Computed values

Compound  Symmetry  Case  Functional  Adhesion work with the silver (001) surface predicted by a machine-learned interatomic potential on its own optimized geometry, without DFT optimization [J m-2]
SnHf$_{2}$O$_{6}$  P4$_{2}$/mnm, No. 136  partner: Ag(001)  a learned potential, on a structure that it relaxed and DFT didn't  0.97